First-principles data

According to PBEsol on HSE06 geometries, the Au_Al defect in Al1 N1 (charge +2, spin 1, about C3v symmetry, nucleus: N with 4 Al at 1.87 to 1.90 Å, 2.91 Å from the atom with the most spin, mean of 6 alike) has a ¹⁴N isotropic hyperfine coupling constant of 0.91 MHz, a nitrogen-14 anisotropic hyperfine parameter (A∥ − a)/2 of 1.23 MHz, an e²Qq/h (¹⁴N) of 0.15 MHz and a site spin magnetisation (Voronoi-cell integration) of 0.046 electrons.